First-principles data

compound & space group & system & functional & remark & result \\
\hline
clean Si(100)-p(2×2) with buckled dimers & - & surface Si atom (bonded to H and 3 Si; 0.5 Å below the adsorbate-free surface's top heavy atom) beside intact adsorbed SiHMe3, adsorption density 0.85 nm⁻² & HSE06 ΔSCF on r²SCAN+rVV10 geometries & its lab check passed, but had no case like this & core-level Si 2p3/2 binding energy (from the vacuum level of the adsorbate-free surface, calibrated to one measured line) 105.02 eV; core-level Si 2p3/2 binding-energy shift (relative to the substrate's own line) 0.73 eV \\
elementary step Ti(HBr)(NH)Br2* → Ti(NH)Br2* + HBr* on TiN(100) with mixed N/Ti termination & - & - & RPBE//rev-vdW-DF2 & freeing the products takes more than this barrier; a reactant or product has no intact minimum; the top lies below the separated reactants or products & activation barrier from the adsorbed reactant -0.05 eV \\
transition state for diffusion of O into the Ru/Si-terminated CsCl-type RuSi(110) surface & - & between the most favorable site in the first 2.15 Å below the surface and the most favorable one 2.15–4.3 Å down, 1.4 O atoms/nm² & rev-vdW-DF2 & - & vibrational frequency of O in the fixed host (lower of two modes across the path) 466 cm⁻¹; vibrational frequency of O in the fixed host (higher of two modes across the path) 619 cm⁻¹ \\
amorphous HfO2 with 6.7 OH per nm² & - & C atom (bonded to 3 H and C; one of 4 alike) of intact adsorbed Si(OEt)4, coverage 0.84 per nm² & r²SCAN ΔSCF on r²SCAN+rVV10 geometries & not checked against measurements; one small patch, and a learned potential made the glass; a bond of the surface opens & core-level C 1s binding-energy shift (relative to C bonded to 3 H and C in gaseous Si(OEt)4) -0.74 eV; initial-state part of the C 1s shift (relative to C bonded to 3 H and C in gaseous Si(OEt)4) 0.32 eV; final-state (screening) part of the C 1s shift (relative to C bonded to 3 H and C in gaseous Si(OEt)4) -1.06 eV \\
the reaction CH3CHCH2* → CH3CCH2* + H* on Co(0001) & - & - & harmonic transition-state theory on optB88-vdW//rev-vdW-DF2 & the same calculation in rev-vdW-DF2 missed its lab check on barriers & log10 of the forward rate constant in s⁻¹ (200 °C) 8.0; log10 of the forward rate constant in s⁻¹ (300 °C) 8.9; log10 of the forward rate constant in s⁻¹ (400 °C) 9.5; log10 of the backward rate constant in s⁻¹ (300 °C, per site at unit coverages) 9.1; log10 of the reaction probability per collision from the gas (300 °C) -0.1 \\
gaseous AlF2(NMe2) & - & - & ωB97M-V//r²SCAN+rVV10 & only r2SCAN+rVV10 has a lab check's verdict & dimerisation energy (per dimer, negative if bound) -3.02 eV \\
LiPtGa2 & Fm-3m & - & LAK & not checked against measurements & ballistic conductance per area (across the (001) plane) 0.734 ×10¹⁵ S/m²; ballistic conductance per area (across the (110) plane) 0.718 ×10¹⁵ S/m²; ballistic conductance per area (across the (111) plane) 0.754 ×10¹⁵ S/m²; ballistic conductance per area (mean over all planes) 0.735 ×10¹⁵ S/m² \\
gas-phase reaction e + Te(SiH3)Cl → Te(SiH3) + Cl⁺ + 2e & - & - & PBE0-D3(BJ)//ωB97X-D3(BJ) & not checked against measurements & thermochemical threshold energy at 0 K 15.51 eV \\